DFT results

Compound, Symmetry, Method, Bulk modulus [GPa]
Ga5InP6, "Pmm2, No. 25", GFN1-xTB (tight binding), 71
CaRbCsH4, "I4mm, No. 107", r2SCAN, 17
MgPt2In, P4/mmm, PBEsol, 157
Ca3Sr3As4P2, "P-62m, No. 189", PBEsol, 49
CuNiMg, "Imma, No. 74", PET-OMat-S (machine-learned potential), 111
Mg6Te5S, "P31m, No. 157", PET-OMat-S (machine-learned potential), 36
ZrSc2MgO, "P4/mmm, No. 123", MACE-MPA-0 (machine-learned potential), 102
NiV5, "P2/m, No. 10", MEAM (force field), 177